Computed values

Task: estimate the r2SCAN meta-GGA result for ScCdGaC2 [P-4m2].
Answer: highest zone-centre vibration of the computed cell 588.3 cm⁻¹

Q: What does rigid-ion Morse (force field) give for Si3GeO8 [P3]?
A: The highest zone-centre vibration of the computed cell is 1117 cm⁻¹.

Q: What does PBE+D3 give for aluminum antimonide [F-43m]?
A: The highest zone-centre vibration of the computed cell is 335.8 cm⁻¹.

Task: estimate the GGA-PBEsol result for Ba2F2ICl [P4mm].
Answer: highest zone-centre vibration of the computed cell 308.7 cm⁻¹

Task: estimate the MACE-MPA-0 (machine-learned potential) result for Li4CaPbTa4O14 [Cmmm].
Answer: highest zone-centre vibration of the computed cell 898.3 cm⁻¹

Task: estimate the GGA-PBEsol result for InGaAs2 [Cm].
Answer: highest zone-centre vibration of the computed cell 244.9 cm⁻¹

Q: What does MACE-MPA-0 (machine-learned potential) give for GaAlNSb [P222_1]?
A: The highest zone-centre vibration of the computed cell is 466.1 cm⁻¹.

Q: What does DFT-LDA give for Sn3PbSe4 [Pm-3m]?
A: The highest zone-centre vibration of the computed cell is 106.8 cm⁻¹ and the energy of mixing from PbSe and SnSe in the Fm-3m structure is 2.914 meV/atom.

Q: What does PET-OMAD-S (machine-learned potential) give for HfTi2TaNb2N6 [Pmm2]?
A: The highest zone-centre vibration of the computed cell is 631.9 cm⁻¹ and the energy of mixing from HfTi2Nb3N6 and HfTi2Ta3N6 in the Pmm2 structure is 2.811 meV/atom.

Q: What does GGA-PBEsol give for zircon-type yttrium phosphate?
A: The highest zone-centre vibration of the computed cell is 1031 cm⁻¹.

Q: What does GFN1-xTB (tight binding) give for ordered Si0.125Ge0.875 [P-43m]?
A: The highest zone-centre vibration of the computed cell is 305.4 cm⁻¹ and the energy of mixing from Si and Ge in the Fd-3m structure is -19.14 meV/atom.

Task: estimate the SevenNet-0 (machine-learned potential) result for CsTlTiF6 [P3m1].
Answer: highest zone-centre vibration of the computed cell 571.9 cm⁻¹

Q: What does GGA-PBE give for LiBiO3 [R-3]?
A: The highest zone-centre vibration of the computed cell is 520.3 cm⁻¹.

Task: estimate the GGA-PBE result for ordered Ba0.5Sr0.5Te [P4/mmm].
Answer: highest zone-centre vibration of the computed cell 112.1 cm⁻¹ and energy of mixing from BaTe and SrTe in the Fm-3m structure 20.20 meV/atom

Task: estimate the SevenNet-l3i5+D3(BJ) (machine-learned potential) result for BaPbF2ClI [Pm].
Answer: highest zone-centre vibration of the computed cell 267.1 cm⁻¹

Task: estimate the rigid-ion Morse (force field) result for BaSr3Sn4O12 [P-42m].
Answer: highest zone-centre vibration of the computed cell 863.4 cm⁻¹

Q: What does PET-OMAD-S (machine-learned potential) give for InAlGa2PAs3 [Pm]?
A: The highest zone-centre vibration of the computed cell is 399.2 cm⁻¹ and the energy of mixing from InGa3PAs3 and InAl3PAs3 in the Pm structure is -2.613 meV/atom.

Task: estimate the PET-OMAD-S+D3(BJ) (machine-learned potential) result for ordered InAs0.5P0.5 [P3m1].
Answer: highest zone-centre vibration of the computed cell 330.9 cm⁻¹

Q: What does MACE-MPA-0 (machine-learned potential) give for Mg8S3O5 [C2]?
A: The highest zone-centre vibration of the computed cell is 460.1 cm⁻¹ and the energy of mixing from MgO and MgS in the P42/mnm structure is 160.0 meV/atom.

Q: What does PET-MAD-S 1.6 (machine-learned potential) give for CaHgAs [P-62m]?
A: The highest zone-centre vibration of the computed cell is 179.9 cm⁻¹.

Task: estimate the PET-MAD-S 1.6 (machine-learned potential) result for Nb2SiN [Amm2].
Answer: highest zone-centre vibration of the computed cell 578.8 cm⁻¹

Task: estimate the GGA-PBE result for Mg3ZnO4 [Pm-3m].
Answer: highest zone-centre vibration of the computed cell 499.3 cm⁻¹ and energy of mixing from ZnO and MgO in the Fm-3m structure -8.702 meV/atom

Task: estimate the PET-OMat-S (machine-learned potential) result for Hf3Si3N8 [Imm2].
Answer: highest zone-centre vibration of the computed cell 962.7 cm⁻¹

Q: What does PBE+D3(BJ) give for YOI [P4/nmm]?
A: The highest zone-centre vibration of the computed cell is 578.8 cm⁻¹.

Task: estimate the DFT-LDA result for Sn2Pb2P2BrCl [P2/m].
Answer: highest zone-centre vibration of the computed cell 263.3 cm⁻¹

Q: What does SevenNet-l3i5+D3(BJ) (machine-learned potential) give for Ca2TiSnO6 [I4/m]?
A: The highest zone-centre vibration of the computed cell is 797.7 cm⁻¹.

Task: estimate the PET-OMat-S (machine-learned potential) result for Hg8SeS3Te4 [P3m1].
Answer: highest zone-centre vibration of the computed cell 230.4 cm⁻¹ and energy of mixing from Hg2SeTe and Hg2STe in the P3m1 structure -0.297 meV/atom

Task: estimate the r2SCAN meta-GGA result for YInN2 [P4/mmm].
Answer: highest zone-centre vibration of the computed cell 481.2 cm⁻¹ and energy of mixing from YN and InN in the Fm-3m structure 39.44 meV/atom

Task: estimate the PET-OMat-S+D3(BJ) (machine-learned potential) result for HfZr2GeSi2N8 [Pm].
Answer: highest zone-centre vibration of the computed cell 986.1 cm⁻¹

Q: What does PBE+D3(BJ) give for ZnCdSe2 [P-4m2]?
A: The highest zone-centre vibration of the computed cell is 223.6 cm⁻¹ and the energy of mixing from CdSe and ZnSe in the F-43m structure is 6.852 meV/atom.

Q: What does r2SCAN meta-GGA give for a sheet of PbGeS2?
A: The highest zone-centre vibration of the computed cell is 363.5 cm⁻¹.

Q: What does GGA-PBEsol give for MoO3 [P4/nmm]?
A: The highest zone-centre vibration of the computed cell is 986.9 cm⁻¹.